Simulation summary

Formula & Symmetry & System & Method & Remark & Result \\
\hline
nickel monosilicide (NiSi) & Pmmn & Sn_{Si}, 1 in 16 & MS1 & doubtful: the cells may differ in a second way, such as a distortion that only some of them made, so their differences needn't come from the stated change & DOS near EF (about ±0.4 eV) 0.290 states/eV per atom \\
SrPb2O2Cl2 & C2/m & sheet, 2 layers & hybrid DFT (HSE06) & - & conduction-band effective mass 0.53 m_e \\
Mg2Hg3Te3SSe & C2221 & - & DFT (PBEsol) & - & mixing enthalpy with respect to I4̄m2 Mg₂Hg₃S₄Se and I4̄m2 Mg₂Hg₃Te₄Se 40.67 meV/atom \\
HfTi₂Zn₃ & P4/mmm & - & DFT (r2SCAN) & - & atomic volume 16 Å³/atom \\
Ta₂W₃Mo₂ & C2/m & - & r²SCAN+SOC & - & enthalpy of formation -0.1 eV/atom \\
Nb₆PtGe & Pm3̄ & - & HSE12s & - & DOS near EF (about ±0.4 eV) 1.075 states/eV per atom \\
PdGaF₆ & P1̄ & V_{F}× (site 3 of 3), 32-atom cell & hybrid DFT (HSE06) & - & DOS near EF (about ±0.4 eV) 0.281 states/eV per atom \\
PbSn2Te3 & Immm & (010) surface, 15.9 Å film & hybrid DFT (HSE06) & - & CBM depth below vacuum 3.6 eV \\
SrCaO₄ & C2/m & - & SevenNet-0+D3(BJ) (machine-learned potential) & - & softest optical mode frequency at q = 0 (negative if unstable) 97.18 cm⁻¹ \\
MnFe2Si & Fm-3m & Ca substituting for Mn, 1 in 8 & DFT (r2SCAN) & doubtful & DOS near EF (about ±0.4 eV) 0.519 states/eV per atom; spin polarization ratio near the Fermi energy 48.77 %; net spin magnetisation per cell 19 Bohr magnetons; highest spin magnetic moment among all atomic sites 2.987 Bohr magnetons \\
FrLuSe₂ (112̄0) surface & R3̄m & 4.1 Å film & mBEEF & - & ionization potential 5.2 eV \\
calcium ruthenium trioxide (CaRuO₃) & R3̄c & (112̄0)-oriented surface, 11.0 Å film & HSE12 & - & magnetic moment 0.4 μB per atom \\